Simulation summary

1. Rh3P2 (P-4m2): HSE06 density of states within about 0.2 eV of the Fermi energy 0.332 states/eV per atom
2. Ga2Sr6O (Fm-3m): r2SCAN density of states within about 0.2 eV of the Fermi energy 1.174 states/eV per atom
3. FeRhPd2 (P4/mmm), on the lattice of FeRhNi2: PBEsol density of states within about 0.2 eV of the Fermi energy 1.019 states/eV per atom, average Fermi velocity 3.294 10⁵ m/s, spin polarization around the Fermi energy -11.29 %, Hill shear modulus 169.1 GPa, aggregate Young's modulus Y (VRH) 453.3 GPa, c11 600.0 GPa
4. ZnNi2Sc (P4/mmm), on the lattice of TiNi2Zn: r2SCAN+rVV10 density of states within about 0.2 eV of the Fermi energy 0.456 states/eV per atom, average Fermi velocity 4.620 10⁵ m/s